## gas-phase reaction of CoH(PF₃)₃ with NH₃ giving the oxidative-addition product CoH₂(NH₂)(PF₃)₃
ωB97M-V//ωB97X-D3(BJ) results
remark: this method missed its lab check on activation energies; a lower saddle may exist
activation enthalpy at 298 K (from separated reactants, quintet path): 347.0 kJ/mol

## homogeneous gas-phase protolytic reaction between Ta(CH₃O)₂Br₃ and CH₃OH producing Ta(CH₃O)₃Br₂ and HBr
PW6B95-D3(BJ)//ωB97X-D3(BJ) results
remark: the same calculation in ωB97M-V missed its lab check on activation energies
Δ‡H at 298 K (singlet PES, referenced to separated reactants): -0.4 kJ/mol

## gas-phase abstraction pathway from Ti(CH₃)Cl₃ + O to Ti(CH₂)Cl₃ + OH
PW6B95-D3(BJ)//ωB97X-D3(BJ) results
remark: the same calculation in ωB97M-V missed its lab check on activation energies; a lower saddle may exist
H(TS) − H(separated reactants) at 298 K on the triplet (S = 1) surface: 14.1 kJ/mol

## gas-phase metathesis VOCl₃ + SiH₃N(CH₃)₂ → VO(N(CH₃)₂)Cl₂ + SiH₃Cl
r2SCAN-D4//ωB97X-D3(BJ) results
remark: not checked against measurements
Δ‡H at 298 K (singlet PES, referenced to separated reactants): 18.3 kJ/mol

## gas-phase protolysis Ir(acac)3 + CH3OH → Ir(CH3O)(acac)2 + Hacac, Hacac: acetylacetone (enol), acac: acetylacetonate
PW6B95-D3(BJ)//ωB97X-D3(BJ) results
remark: the same calculation in ωB97M-V missed its lab check on activation energies; the saddle lies below the separated products
Δ‡H at 298 K (singlet PES, referenced to separated reactants): 87.4 kJ/mol

## the gas-phase addition OsO4 + N2H4 → OsO3(NH2NH)(OH)
CCSD(T)//ωB97X-D3(BJ) results
remark: not checked against measurements; part of the path wasn't followed, so the barrier may be higher; its basis overbinds saddles with such heavy atoms, so the barrier is probably too low
Δ‡H at 298 K (singlet PES, referenced to separated reactants): 96.2 kJ/mol

## gas-phase abstraction Si(CH3)3(N(CH3)2) + NH2 → Si(CH3)3(N(CH2)(CH3)) + NH3
PW6B95-D3(BJ)//ωB97X-D3(BJ) results
remark: the same calculation in ωB97M-V missed its lab check on activation energies
Δ‡H at 298 K (doublet PES, referenced to separated reactants): -3.1 kJ/mol

## the gas-phase ligand exchange RhCl3 + SiH(CH3)3 → RhHCl2 + SiCl(CH3)3
PW6B95-D3(BJ)//ωB97X-D3(BJ) results
remark: not checked against measurements; a ground state's spin is unsure
H(TS) − H(separated reactants) at 298 K on the triplet (S = 1) surface: -81.4 kJ/mol

## the gas-phase protolysis Pt(CH3)3Cp + N2H4 → Pt(NH2NH)(CH3)3 + CpH
ωB97M-V//ωB97X-D3(BJ) results
remark: this method missed its lab check on activation energies; the saddle lies below the separated products
Δ‡H at 298 K (singlet PES, referenced to separated reactants): 93.1 kJ/mol

## gas-phase exchange SiH(N(CH₃)₂)3 + GeH₄ = SiH₂(N(CH₃)₂)2 + GeH₃N(CH₃)₂
r2SCAN-D4//ωB97X-D3(BJ) results
remark: not checked against measurements
Δ‡H at 298 K (singlet PES, referenced to separated reactants): 127.8 kJ/mol

## gas-phase silylation Cu(iPr-amd) + SiHCl3 → Cu(SiCl3) + HiPr-amd, HiPr-amd: N,N'-diisopropylacetamidine, iPr-amd: N,N'-diisopropylacetamidinate
ωB97M-V//ωB97X-D3(BJ) results
remark: not checked against measurements; the saddle lies below the separated products
Δ‡H at 298 K (singlet PES, referenced to separated reactants): -31.4 kJ/mol

## gas-phase protonolysis of MeCpPtMe3 by CH₃CH₂OH, giving Pt(CH₃CH₂O)(CH₃)₃ and MeCpH, MeCpH: 1-methylcyclopentadiene
PBE0-D3(BJ)//ωB97X-D3(BJ) results
remark: the same calculation in ωB97M-V missed its lab check on activation energies; the saddle lies below the separated products
Δ‡H at 298 K (singlet PES, referenced to separated reactants): 74.2 kJ/mol